Relaxed structures from a DFT study of Al(CH3)3 adsorbed on Rh(211) precovered with 1.7 hfac per nm²

They can include metastable forms and reference structures, such as a clean host or a free molecule. Learned potentials proposed many of the starting structures, and made any amorphous part.

A slab (AlC18F18H12O6Rh120), relaxed in rev-vdW-DF2 with the first 60 atoms held:
175
Lattice="13.4753 0 0 -2.6951 13.2031 0 0 0 30" pbc="T T F"
Rh 6.738 0 6
Rh -0.27 1.32 6
Rh 6.199 2.641 6
Rh -0.808 3.961 6
Rh 5.66 5.281 6
Rh -1.347 6.601 6
Rh 5.121 7.922 6
Rh -1.887 9.242 6
Rh 4.582 10.562 6
Rh -2.426 11.883 6
Rh 2.156 0.44 6.778
Rh 8.624 1.76 6.778
Rh 1.617 3.081 6.778
Rh 8.085 4.401 6.778
Rh 1.078 5.721 6.778
Rh 7.546 7.042 6.778
Rh 0.539 8.362 6.778
Rh 7.007 9.682 6.778
Rh 0 11.002 6.778
Rh 6.468 12.323 6.778
Rh 11.05 0.88 7.556
Rh 4.043 2.2 7.556
Rh 10.511 3.521 7.556
Rh 3.504 4.841 7.556
Rh 9.972 6.161 7.556
Rh 2.965 7.482 7.556
Rh 9.433 8.802 7.556
Rh 2.426 10.122 7.556
Rh 8.894 11.443 7.556
Rh 1.887 12.763 7.556
Rh 0 0 8.334
Rh 6.468 1.32 8.334
Rh -0.539 2.641 8.334
Rh 5.929 3.961 8.334
Rh -1.078 5.281 8.334
Rh 5.39 6.601 8.334
Rh -1.617 7.922 8.334
Rh 4.851 9.242 8.334
Rh -2.156 10.562 8.334
Rh 4.312 11.883 8.334
Rh 8.894 0.44 9.112
Rh 1.887 1.76 9.112
Rh 8.355 3.081 9.112
Rh 1.347 4.401 9.112
Rh 7.816 5.721 9.112
Rh 0.808 7.042 9.112
Rh 7.277 8.362 9.112
Rh 0.27 9.682 9.112
Rh 6.738 11.002 9.112
Rh -0.269 12.323 9.112
Rh 4.312 0.88 9.89
Rh 10.78 2.2 9.89
Rh 3.773 3.521 9.89
Rh 10.241 4.841 9.89
Rh 3.234 6.161 9.89
Rh 9.702 7.482 9.89
Rh 2.695 8.802 9.89
Rh 9.163 10.122 9.89
Rh 2.156 11.443 9.89
Rh 8.624 12.763 9.89
Rh 6.177 2.63 10.629
Rh 5.641 5.275 10.648
Rh 5.099 7.919 10.633
Rh 11.57 9.236 10.648
Rh 4.564 10.559 10.641
Rh 11.032 11.888 10.643
Rh 4.025 13.199 10.638
Rh 13.188 1.331 10.665
Rh 12.655 3.954 10.662
Rh 12.102 6.593 10.654
Rh 2.124 0.455 11.435
Rh 8.593 1.758 11.391
Rh 1.592 3.077 11.419
Rh 8.059 4.41 11.421
Rh 1.052 5.709 11.412
Rh 7.524 7.015 11.439
Rh 0.514 8.351 11.398
Rh 6.981 9.664 11.397
Rh -0.024 11.001 11.387
Rh 6.451 12.313 11.389
Rh 11.066 0.888 12.169
Rh 4.053 2.179 12.222
Rh 10.52 3.538 12.161
Rh 3.491 4.842 12.216
Rh 2.963 7.49 12.223
Rh 9.433 8.8 12.195
Rh 2.42 10.119 12.169
Rh 8.899 11.438 12.184
Rh 1.883 12.747 12.188
Rh 9.957 6.18 12.273
Rh 0.004 -0.001 13.017
Rh 6.481 1.317 12.997
Rh 5.896 3.924 12.989
Rh -1.071 5.294 13.002
Rh 5.382 6.626 13
Rh 11.85 7.923 13.017
Rh 4.849 9.258 13.018
Rh 11.313 10.566 12.999
Rh 4.314 11.88 12.978
Rh -0.529 2.643 13.249
Rh 8.857 0.424 13.682
Rh 1.929 1.701 13.729
Rh 8.32 3.058 13.678
Rh 0.79 7.045 13.694
Rh 7.242 8.376 13.678
Rh 0.221 9.674 13.675
Rh 6.742 11.009 13.672
Rh -0.284 12.299 13.682
Rh 1.332 4.435 13.802
Rh 7.77 5.688 13.862
Rh 10.656 2.184 14.413
Rh 2.625 8.816 14.449
Rh 8.554 12.794 14.4
Rh 4.385 0.812 14.462
Rh 10.229 4.808 14.462
Rh 3.271 6.223 14.522
Rh 9.669 7.505 14.55
Rh 9.192 10.25 14.503
Rh 2.165 11.418 14.458
Rh 3.785 3.479 14.582
Al 5.506 5.195 15.146
C -0.366 2.702 15.439
O 1.99 2.612 15.638
C 0.914 3.495 15.63
H -0.148 1.655 15.695
O 10.655 9.778 15.891
C 11.769 3.076 15.978
O 11.379 4.355 16.024
H 8.322 5.56 15.954
H 4.83 7.839 16.115
C 7.276 5.249 16.17
O 7.94 10.063 16.248
O 5.323 0.641 16.329
C 4.258 6.917 16.279
C 10.452 8.539 16.27
H 4.203 10.954 16.307
C 3.261 11.514 16.276
F -0.689 8.011 16.43
O 2.271 9.332 16.384
C 2.084 10.642 16.448
H 5.67 2.894 16.516
C 4.733 3.456 16.503
H 7.356 4.218 16.543
C 9.126 8.027 16.663
F -0.287 10.781 16.726
C 3.376 12.895 16.663
F 0.202 5.47 16.81
H 3.334 7.139 16.835
C 1.003 4.398 16.873
C 8.11 8.996 16.895
H 3.942 2.851 16.965
H 6.982 5.937 16.977
H 4.839 6.275 16.972
F 5.739 12.88 16.997
F 2.268 4.862 17.077
C 11.616 7.966 17.097
F 11.643 1.006 17.232
F 9.888 2.326 17.248
C 11.249 2.31 17.22
H 4.81 4.349 17.152
H 9.124 7.149 17.308
C 0.891 11.024 17.342
F 11.383 6.693 17.471
C 7.264 0.047 17.579
F 0.893 12.329 17.701
F 7.316 1.36 17.843
F 5.971 9.369 17.889
F 0.684 3.692 17.987
C 7.203 8.881 18.139
F -1.719 8.702 18.227
F 11.663 2.864 18.374
F 0.924 10.293 18.477
F 7.063 7.598 18.558
F 4.466 12.581 18.75
F 7.74 9.59 19.152

A slab (AlC18F18H12O6Rh120), relaxed in rev-vdW-DF2 with the first 60 atoms held:
175
Lattice="13.4753 0 0 -2.6951 13.2031 0 0 0 30" pbc="T T F"
Rh 6.738 0 6
Rh -0.27 1.32 6
Rh 6.199 2.641 6
Rh -0.808 3.961 6
Rh 5.66 5.281 6
Rh -1.347 6.601 6
Rh 5.121 7.922 6
Rh -1.887 9.242 6
Rh 4.582 10.562 6
Rh -2.426 11.883 6
Rh 2.156 0.44 6.778
Rh 8.624 1.76 6.778
Rh 1.617 3.081 6.778
Rh 8.085 4.401 6.778
Rh 1.078 5.721 6.778
Rh 7.546 7.042 6.778
Rh 0.539 8.362 6.778
Rh 7.007 9.682 6.778
Rh 0 11.002 6.778
Rh 6.468 12.323 6.778
Rh 11.05 0.88 7.556
Rh 4.043 2.2 7.556
Rh 10.511 3.521 7.556
Rh 3.504 4.841 7.556
Rh 9.972 6.161 7.556
Rh 2.965 7.482 7.556
Rh 9.433 8.802 7.556
Rh 2.426 10.122 7.556
Rh 8.894 11.443 7.556
Rh 1.887 12.763 7.556
Rh 0 0 8.334
Rh 6.468 1.32 8.334
Rh -0.539 2.641 8.334
Rh 5.929 3.961 8.334
Rh -1.078 5.281 8.334
Rh 5.39 6.601 8.334
Rh -1.617 7.922 8.334
Rh 4.851 9.242 8.334
Rh -2.156 10.562 8.334
Rh 4.312 11.883 8.334
Rh 8.894 0.44 9.112
Rh 1.887 1.76 9.112
Rh 8.355 3.081 9.112
Rh 1.347 4.401 9.112
Rh 7.816 5.721 9.112
Rh 0.808 7.042 9.112
Rh 7.277 8.362 9.112
Rh 0.27 9.682 9.112
Rh 6.738 11.002 9.112
Rh -0.269 12.323 9.112
Rh 4.312 0.88 9.89
Rh 10.78 2.2 9.89
Rh 3.773 3.521 9.89
Rh 10.241 4.841 9.89
Rh 3.234 6.161 9.89
Rh 9.702 7.482 9.89
Rh 2.695 8.802 9.89
Rh 9.163 10.122 9.89
Rh 2.156 11.443 9.89
Rh 8.624 12.763 9.89
Rh 6.179 2.633 10.635
Rh 5.646 5.273 10.643
Rh 12.109 6.592 10.643
Rh 5.098 7.922 10.627
Rh 11.57 9.241 10.643
Rh 4.565 10.561 10.64
Rh 4.025 13.202 10.64
Rh 13.181 1.329 10.676
Rh 12.653 3.95 10.661
Rh 11.033 11.89 10.652
Rh 2.123 0.461 11.444
Rh 8.601 1.754 11.4
Rh 1.593 3.078 11.419
Rh 8.066 4.41 11.427
Rh 1.054 5.711 11.408
Rh 7.519 7.016 11.43
Rh 0.508 8.351 11.404
Rh 6.977 9.672 11.399
Rh -0.02 11.004 11.387
Rh 6.452 12.318 11.401
Rh 11.077 0.856 12.231
Rh 4.057 2.181 12.225
Rh 10.527 3.515 12.17
Rh 3.494 4.842 12.211
Rh 9.958 6.17 12.23
Rh 2.965 7.494 12.218
Rh 9.431 8.802 12.168
Rh 2.418 10.124 12.171
Rh 8.906 11.437 12.207
Rh 1.886 12.753 12.189
Rh 6.483 1.318 13.006
Rh 5.911 3.927 12.997
Rh -1.066 5.296 12.995
Rh 5.379 6.627 12.968
Rh 11.846 7.919 13.005
Rh 4.852 9.253 13.015
Rh -2.137 10.563 13.013
Rh 4.309 11.884 12.98
Rh -2.683 13.195 13.022
Rh -0.522 2.65 13.261
Rh 8.868 0.436 13.698
Rh 1.934 1.717 13.745
Rh 8.321 3.058 13.692
Rh 0.804 7.057 13.697
Rh 7.248 8.363 13.675
Rh 0.235 9.671 13.684
Rh 6.692 11.01 13.684
Rh -0.274 12.298 13.689
Rh 1.347 4.452 13.78
Rh 7.755 5.704 13.925
Rh 10.2 4.808 14.426
Rh 9.67 7.518 14.448
Rh 4.351 0.817 14.463
Rh 10.676 2.205 14.467
Rh 3.303 6.237 14.524
Rh 2.637 8.821 14.462
Rh 9.097 10.1 14.473
Rh 2.174 11.423 14.479
Rh 8.576 12.74 14.469
Rh 3.804 3.503 14.574
Al 5.539 5.235 15.114
C -0.36 2.791 15.435
C 0.93 3.57 15.625
H -0.162 1.751 15.734
O 1.997 2.68 15.658
O 11.436 4.518 15.929
C 11.797 3.226 15.985
H 4.896 7.891 16.041
C 7.502 5.606 16.11
H 4.421 11.24 16.096
C 4.442 6.911 16.233
C 3.414 11.666 16.175
H 8.497 5.175 16.313
F -1.341 9.506 16.306
O 5.112 0.641 16.422
O 9.84 8.045 16.381
O 2.72 9.38 16.41
C 9.771 9.371 16.373
H 5.787 3.054 16.516
C 4.816 3.56 16.482
H 7.469 6.615 16.541
C 8.459 10.021 16.487
C 2.384 10.657 16.481
O 8.434 12.434 16.532
C 3.354 13.033 16.628
H 6.876 4.936 16.745
F 0.249 5.623 16.713
H 7.675 9.296 16.744
F 11.056 11.367 16.741
C 0.997 4.514 16.843
H 4.067 2.879 16.907
H 5.15 6.36 16.892
H 3.545 7.017 16.863
C 11.044 10.023 16.913
F 5.712 13.161 16.858
F 2.273 4.924 17.09
C 8.236 11.334 17.079
F 0.372 11.833 17.139
H 4.791 4.429 17.164
F 10.029 2.204 17.258
C 11.334 2.612 17.336
C 7.247 0.348 17.448
F 7.26 1.688 17.541
C 1.328 10.974 17.568
F 12.075 1.549 17.706
F 0.592 3.862 17.962
F 0.735 9.857 18.003
F 11.163 9.784 18.24
F 11.383 3.517 18.332
F 6.412 10.765 18.481
C 7.649 11.34 18.508
F 1.93 11.562 18.642
F 4.527 13.043 18.696
F 7.543 12.567 19.018
F 8.421 10.594 19.329

A slab (AlC18F18H12O6Rh120), relaxed in rev-vdW-DF2 with the first 60 atoms held:
175
Lattice="13.4753 0 0 -2.6951 13.2031 0 0 0 30" pbc="T T F"
Rh 6.738 0 6
Rh -0.27 1.32 6
Rh 6.199 2.641 6
Rh -0.808 3.961 6
Rh 5.66 5.281 6
Rh -1.347 6.601 6
Rh 5.121 7.922 6
Rh -1.887 9.242 6
Rh 4.582 10.562 6
Rh -2.426 11.883 6
Rh 2.156 0.44 6.778
Rh 8.624 1.76 6.778
Rh 1.617 3.081 6.778
Rh 8.085 4.401 6.778
Rh 1.078 5.721 6.778
Rh 7.546 7.042 6.778
Rh 0.539 8.362 6.778
Rh 7.007 9.682 6.778
Rh 0 11.002 6.778
Rh 6.468 12.323 6.778
Rh 11.05 0.88 7.556
Rh 4.043 2.2 7.556
Rh 10.511 3.521 7.556
Rh 3.504 4.841 7.556
Rh 9.972 6.161 7.556
Rh 2.965 7.482 7.556
Rh 9.433 8.802 7.556
Rh 2.426 10.122 7.556
Rh 8.894 11.443 7.556
Rh 1.887 12.763 7.556
Rh 0 0 8.334
Rh 6.468 1.32 8.334
Rh -0.539 2.641 8.334
Rh 5.929 3.961 8.334
Rh -1.078 5.281 8.334
Rh 5.39 6.601 8.334
Rh -1.617 7.922 8.334
Rh 4.851 9.242 8.334
Rh -2.156 10.562 8.334
Rh 4.312 11.883 8.334
Rh 8.894 0.44 9.112
Rh 1.887 1.76 9.112
Rh 8.355 3.081 9.112
Rh 1.347 4.401 9.112
Rh 7.816 5.721 9.112
Rh 0.808 7.042 9.112
Rh 7.277 8.362 9.112
Rh 0.27 9.682 9.112
Rh 6.738 11.002 9.112
Rh -0.269 12.323 9.112
Rh 4.312 0.88 9.89
Rh 10.78 2.2 9.89
Rh 3.773 3.521 9.89
Rh 10.241 4.841 9.89
Rh 3.234 6.161 9.89
Rh 9.702 7.482 9.89
Rh 2.695 8.802 9.89
Rh 9.163 10.122 9.89
Rh 2.156 11.443 9.89
Rh 8.624 12.763 9.89
Rh 13.191 1.319 10.645
Rh 6.173 2.632 10.632
Rh 12.649 3.959 10.646
Rh 12.117 6.599 10.629
Rh 5.095 7.921 10.643
Rh 11.569 9.235 10.643
Rh 4.563 10.558 10.646
Rh 11.034 11.88 10.643
Rh 4.02 13.201 10.645
Rh 5.634 5.282 10.654
Rh 2.14 0.432 11.394
Rh 8.598 1.759 11.403
Rh 1.604 3.08 11.406
Rh 8.056 4.395 11.405
Rh 1.061 5.729 11.436
Rh 7.512 7.035 11.412
Rh 0.513 8.348 11.441
Rh 6.971 9.679 11.401
Rh -0.024 10.979 11.43
Rh 6.445 12.327 11.399
Rh 11.058 0.88 12.21
Rh 4.053 2.185 12.233
Rh 10.52 3.508 12.225
Rh 3.51 4.85 12.194
Rh 9.978 6.162 12.182
Rh 9.422 8.821 12.207
Rh 2.408 10.113 12.194
Rh 8.892 11.457 12.177
Rh 1.881 12.755 12.197
Rh 2.943 7.482 12.263
Rh 0.006 0.005 12.999
Rh 6.473 1.333 12.999
Rh -0.511 2.638 13.009
Rh 5.936 3.943 13.028
Rh -1.059 5.262 12.979
Rh 11.833 7.908 12.974
Rh 4.848 9.246 13.019
Rh 11.306 10.573 12.993
Rh 4.329 11.893 12.998
Rh 5.39 6.624 13.056
Rh 8.862 0.454 13.694
Rh 1.868 1.736 13.69
Rh 8.367 3.097 13.706
Rh 1.383 4.404 13.713
Rh 7.815 5.723 13.719
Rh 7.275 8.386 13.706
Rh 6.709 11.01 13.687
Rh -0.285 12.328 13.686
Rh 0.211 9.668 13.77
Rh 0.72 7.019 13.854
Rh 10.267 4.865 14.45
Rh 9.657 7.49 14.409
Rh 4.307 0.853 14.462
Rh 10.768 2.202 14.454
Rh 3.72 3.484 14.497
Rh 3.256 6.158 14.537
Rh 2.723 8.835 14.467
Rh 9.101 10.144 14.469
Rh 2.179 11.445 14.481
Rh 8.593 12.775 14.49
Al 5.585 5.189 15.21
O -0.622 9.435 15.691
C -0.214 7.071 15.881
O 11.404 5.54 16.072
H 4.447 11.289 16.064
C 3.439 11.718 16.134
C -0.854 5.827 16.248
C -0.921 8.325 16.173
F -1.682 12.072 16.18
H 0.811 7.173 16.284
C 9.419 12.089 16.338
O 5.182 0.716 16.354
F 0.164 3.646 16.381
O 2.703 9.425 16.419
O 9.416 10.759 16.35
O 10.901 2.044 16.522
C 3.449 3.088 16.527
C 3.77 6.644 16.523
C 2.416 10.708 16.505
F 0.074 0.807 16.578
H 2.832 2.185 16.649
H 4.599 7.362 16.609
C 8.177 12.836 16.556
C 3.374 13.074 16.628
H 7.475 4.379 16.75
C 10.757 12.673 16.796
F 8.001 1.227 16.858
H 2.921 3.949 16.948
C 6.624 5.064 16.886
H 2.864 7.131 16.904
H 7.364 12.189 16.909
H 4.425 2.936 17.006
F 10.303 7.991 17.028
C -0.081 4.782 17.083
H 3.969 5.756 17.139
C 10.85 0.974 17.153
H 7.019 6.047 17.185
C 11.567 8.37 17.385
F 0.645 12.056 17.448
F 1.108 5.262 17.521
C 7.169 0.4 17.559
H 5.998 4.677 17.706
C 1.495 11.043 17.698
F 11.499 9.589 17.91
F 0.787 9.972 18.093
F 10.909 12.476 18.13
F 5.231 12.605 18.069
F -0.808 4.443 18.161
F -1.498 7.513 18.35
F 6.652 1.106 18.574
C 10.773 1.128 18.693
F 2.263 11.424 18.764
F 11.934 1.644 19.148
F 9.775 1.96 19.051
F 7.879 13.141 19.294

A slab (AlC18F18H12O6Rh120), relaxed in rev-vdW-DF2 with the first 60 atoms held:
175
Lattice="13.4753 0 0 -2.6951 13.2031 0 0 0 30" pbc="T T F"
Rh 6.738 0 6
Rh -0.27 1.32 6
Rh 6.199 2.641 6
Rh -0.808 3.961 6
Rh 5.66 5.281 6
Rh -1.347 6.601 6
Rh 5.121 7.922 6
Rh -1.887 9.242 6
Rh 4.582 10.562 6
Rh -2.426 11.883 6
Rh 2.156 0.44 6.778
Rh 8.624 1.76 6.778
Rh 1.617 3.081 6.778
Rh 8.085 4.401 6.778
Rh 1.078 5.721 6.778
Rh 7.546 7.042 6.778
Rh 0.539 8.362 6.778
Rh 7.007 9.682 6.778
Rh 0 11.002 6.778
Rh 6.468 12.323 6.778
Rh 11.05 0.88 7.556
Rh 4.043 2.2 7.556
Rh 10.511 3.521 7.556
Rh 3.504 4.841 7.556
Rh 9.972 6.161 7.556
Rh 2.965 7.482 7.556
Rh 9.433 8.802 7.556
Rh 2.426 10.122 7.556
Rh 8.894 11.443 7.556
Rh 1.887 12.763 7.556
Rh 0 0 8.334
Rh 6.468 1.32 8.334
Rh -0.539 2.641 8.334
Rh 5.929 3.961 8.334
Rh -1.078 5.281 8.334
Rh 5.39 6.601 8.334
Rh -1.617 7.922 8.334
Rh 4.851 9.242 8.334
Rh -2.156 10.562 8.334
Rh 4.312 11.883 8.334
Rh 8.894 0.44 9.112
Rh 1.887 1.76 9.112
Rh 8.355 3.081 9.112
Rh 1.347 4.401 9.112
Rh 7.816 5.721 9.112
Rh 0.808 7.042 9.112
Rh 7.277 8.362 9.112
Rh 0.27 9.682 9.112
Rh 6.738 11.002 9.112
Rh -0.269 12.323 9.112
Rh 4.312 0.88 9.89
Rh 10.78 2.2 9.89
Rh 3.773 3.521 9.89
Rh 10.241 4.841 9.89
Rh 3.234 6.161 9.89
Rh 9.702 7.482 9.89
Rh 2.695 8.802 9.89
Rh 9.163 10.122 9.89
Rh 2.156 11.443 9.89
Rh 8.624 12.763 9.89
Rh 6.179 2.64 10.648
Rh 5.104 7.918 10.645
Rh 11.562 9.237 10.646
Rh 11.029 11.882 10.647
Rh 13.185 1.32 10.655
Rh 12.639 3.957 10.661
Rh 5.641 5.274 10.654
Rh 12.108 6.594 10.652
Rh 4.565 10.559 10.652
Rh 4.018 13.199 10.651
Rh 2.136 0.433 11.388
Rh 8.598 1.759 11.398
Rh 1.587 3.081 11.399
Rh 8.06 4.404 11.423
Rh 1.054 5.717 11.389
Rh 7.521 7.032 11.418
Rh 0.511 8.357 11.4
Rh 6.994 9.673 11.385
Rh -0.03 10.993 11.401
Rh 6.446 12.322 11.396
Rh 11.057 0.885 12.213
Rh 4.039 2.198 12.183
Rh 10.511 3.514 12.246
Rh 3.504 4.865 12.21
Rh 9.97 6.151 12.194
Rh 2.966 7.488 12.177
Rh 9.44 8.811 12.223
Rh 2.431 10.114 12.205
Rh 8.898 11.444 12.182
Rh 1.888 12.731 12.213
Rh 0.007 0.01 13.016
Rh 6.45 1.313 13.016
Rh -0.534 2.645 13.031
Rh 5.929 3.958 13.024
Rh -1.068 5.277 13.028
Rh 5.386 6.61 13.003
Rh -1.603 7.926 13.012
Rh 4.868 9.238 13.009
Rh 11.315 10.572 13.011
Rh 4.323 11.872 13.025
Rh 8.842 0.439 13.681
Rh 1.872 1.759 13.689
Rh 8.322 3.045 13.684
Rh 1.357 4.409 13.701
Rh 0.78 7.023 13.682
Rh 7.298 8.386 13.692
Rh 0.233 9.693 13.691
Rh 6.703 10.979 13.676
Rh -0.282 12.328 13.693
Rh 7.785 5.731 13.753
Rh 4.253 0.887 14.418
Rh 3.732 3.487 14.42
Rh 9.716 7.484 14.439
Rh 10.746 2.178 14.476
Rh 10.175 4.826 14.522
Rh 3.198 6.154 14.486
Rh 2.644 8.771 14.456
Rh 9.134 10.133 14.487
Rh 2.139 11.447 14.461
Rh 8.564 12.717 14.463
O 7.295 5.657 15.801
O 3.607 6.856 16.322
O 10.186 7.108 16.334
C 3.423 8.173 16.329
C 9.351 12.114 16.343
C 10.446 5.816 16.421
F 5.793 8.398 16.433
O 9.572 10.795 16.35
F -1.759 12.402 16.432
O 10.532 1.768 16.517
C 9.42 4.77 16.545
C 2.049 8.673 16.52
O 1.96 11.104 16.508
F 13.211 1.015 16.615
F 7.782 1.165 16.554
F -0.694 6.293 16.581
F 4.636 10.241 16.617
C 7.96 12.536 16.553
C 8.007 5.083 16.65
C 10.08 0.609 16.797
H 1.36 7.866 16.794
H 7.304 11.692 16.781
C 4.638 8.918 16.901
C 1.607 9.977 16.942
C 10.55 12.901 16.901
H 9.738 3.898 17.128
F 12.161 4.249 17.058
C 11.789 5.544 17.121
C 8.674 0.644 17.444
F -0.682 9.575 17.352
F 6.603 3.414 17.553
H 8.119 7.992 17.615
F 5.512 12.643 17.814
C 7.207 4.585 17.884
C 0.457 9.981 17.976
F 6.25 5.455 18.227
F 4.653 8.796 18.251
F 10.577 12.78 18.253
F 11.698 5.883 18.43
F 8.693 1.446 18.527
F 0.255 11.199 18.489
C 8.297 7.925 18.701
F 8.003 4.362 18.947
H 8.968 7.071 18.885
F 0.711 9.119 18.984
H 7.324 7.717 19.173
H 6.891 11.036 19.185
Al 9.066 9.601 19.383
H 8.293 12.103 19.503
H 11.526 8.844 19.741
C 7.853 11.116 19.712
H -2.076 10.617 19.901
C 10.889 9.664 20.102
H 7.614 11.115 20.792
H 10.834 9.568 21.201

A slab (AlC18F18H12O6Rh120), relaxed in rev-vdW-DF2 with the first 60 atoms held:
175
Lattice="13.4753 0 0 -2.6951 13.2031 0 0 0 30" pbc="T T F"
Rh 6.738 0 6
Rh -0.27 1.32 6
Rh 6.199 2.641 6
Rh -0.808 3.961 6
Rh 5.66 5.281 6
Rh -1.348 6.602 6
Rh 5.121 7.922 6
Rh -1.886 9.242 6
Rh 4.582 10.562 6
Rh -2.426 11.883 6
Rh 2.156 0.44 6.778
Rh 8.624 1.76 6.778
Rh 1.617 3.081 6.778
Rh 8.085 4.401 6.778
Rh 1.078 5.721 6.778
Rh 7.546 7.042 6.778
Rh 0.539 8.362 6.778
Rh 7.007 9.682 6.778
Rh 0 11.002 6.778
Rh 6.468 12.323 6.778
Rh 11.05 0.88 7.556
Rh 4.043 2.2 7.556
Rh 10.511 3.521 7.556
Rh 3.504 4.841 7.556
Rh 9.972 6.161 7.556
Rh 2.965 7.482 7.556
Rh 9.433 8.802 7.556
Rh 2.426 10.122 7.556
Rh 8.894 11.443 7.556
Rh 1.886 12.763 7.556
Rh 0 0 8.334
Rh 6.468 1.32 8.334
Rh -0.539 2.641 8.334
Rh 5.929 3.961 8.334
Rh -1.078 5.281 8.334
Rh 5.39 6.602 8.334
Rh -1.617 7.922 8.334
Rh 4.851 9.242 8.334
Rh -2.156 10.562 8.334
Rh 4.312 11.883 8.334
Rh 8.894 0.44 9.112
Rh 1.886 1.76 9.112
Rh 8.355 3.081 9.112
Rh 1.348 4.401 9.112
Rh 7.816 5.721 9.112
Rh 0.808 7.042 9.112
Rh 7.277 8.362 9.112
Rh 0.27 9.682 9.112
Rh 6.738 11.002 9.112
Rh -0.27 12.323 9.112
Rh 4.312 0.88 9.89
Rh 10.78 2.2 9.89
Rh 3.773 3.521 9.89
Rh 10.241 4.841 9.89
Rh 3.234 6.161 9.89
Rh 9.702 7.482 9.89
Rh 2.695 8.802 9.89
Rh 9.163 10.122 9.89
Rh 2.156 11.443 9.89
Rh 8.624 12.763 9.89
Rh 6.179 2.64 10.648
Rh 5.104 7.917 10.645
Rh 11.562 9.236 10.647
Rh 11.029 11.882 10.647
Rh 13.185 1.32 10.655
Rh 12.638 3.957 10.662
Rh 5.641 5.274 10.653
Rh 12.107 6.594 10.652
Rh 4.565 10.559 10.651
Rh 4.018 13.199 10.651
Rh 2.136 0.433 11.388
Rh 8.598 1.759 11.398
Rh 1.587 3.08 11.399
Rh 8.06 4.403 11.423
Rh 1.054 5.717 11.39
Rh 7.521 7.032 11.417
Rh 0.51 8.357 11.4
Rh 6.994 9.673 11.385
Rh -0.03 10.992 11.401
Rh 6.446 12.322 11.396
Rh 11.057 0.885 12.213
Rh 4.039 2.198 12.182
Rh 10.511 3.513 12.247
Rh 3.504 4.865 12.21
Rh 9.97 6.15 12.194
Rh 2.966 7.488 12.177
Rh 9.44 8.81 12.223
Rh 2.431 10.114 12.205
Rh 8.898 11.444 12.182
Rh 1.888 12.731 12.213
Rh 0.008 0.009 13.017
Rh 6.45 1.313 13.016
Rh -0.534 2.644 13.032
Rh 5.929 3.958 13.024
Rh -1.068 5.277 13.028
Rh 5.386 6.61 13.003
Rh -1.603 7.925 13.012
Rh 4.868 9.238 13.008
Rh 11.316 10.572 13.011
Rh 4.323 11.872 13.025
Rh 8.842 0.438 13.682
Rh 1.872 1.758 13.689
Rh 8.321 3.044 13.684
Rh 1.357 4.409 13.701
Rh 0.78 7.023 13.682
Rh 7.298 8.386 13.691
Rh 0.233 9.693 13.691
Rh 6.704 10.979 13.676
Rh -0.282 12.327 13.693
Rh 7.785 5.731 13.751
Rh 4.253 0.887 14.418
Rh 3.732 3.487 14.42
Rh 9.716 7.482 14.438
Rh 10.745 2.176 14.477
Rh 10.173 4.825 14.524
Rh 3.199 6.154 14.486
Rh 2.646 8.772 14.456
Rh 9.134 10.131 14.485
Rh 2.139 11.447 14.462
Rh 8.566 12.716 14.463
O 7.29 5.654 15.797
O 3.619 6.859 16.318
O 10.165 7.107 16.34
C 3.432 8.176 16.327
O 9.58 10.794 16.344
C 9.356 12.112 16.342
C 10.432 5.816 16.424
F 5.804 8.401 16.439
F -1.756 12.402 16.449
O 10.524 1.76 16.518
C 9.412 4.764 16.547
C 2.057 8.673 16.522
O 1.965 11.104 16.509
F 13.211 1.014 16.616
F 7.771 1.102 16.563
C 7.997 5.069 16.644
F -0.711 6.303 16.582
F 4.645 10.245 16.608
C 7.964 12.529 16.553
C 10.082 0.6 16.805
H 1.371 7.864 16.798
H 7.311 11.683 16.784
C 4.647 8.924 16.899
C 1.614 9.975 16.944
C 10.55 12.9 16.907
H 9.733 3.894 17.129
F 12.155 4.255 17.055
C 11.777 5.549 17.123
F -0.673 9.57 17.358
C 8.68 0.626 17.462
F 6.592 3.378 17.498
H 8.092 7.87 17.692
C 7.185 4.546 17.86
F 5.547 12.627 17.871
C 0.466 9.978 17.98
F 6.219 5.404 18.205
F 4.657 8.808 18.25
F 10.566 12.784 18.26
F 11.688 5.883 18.433
F 8.69 1.459 18.521
F 0.262 11.195 18.493
C 8.311 7.801 18.77
F 7.967 4.306 18.928
H 8.998 6.956 18.93
F 0.723 9.116 18.988
H 6.889 10.902 19.187
H 7.357 7.581 19.276
Al 9.075 9.492 19.419
H 8.285 11.987 19.463
C 7.851 11.005 19.709
H 11.543 8.762 19.753
H -2.069 10.537 19.879
C 10.907 9.585 20.109
H 7.616 11.042 20.789
H 10.872 9.51 21.211
